We ran vdW-DF2 on the CO adsorption complex on clean Mo(110) (intact molecule, surface coverage 0.89 nm^-2) and found that its shortest bond length between an C atom of the adsorbate and an Mo atom of the surface is 2.04 Å.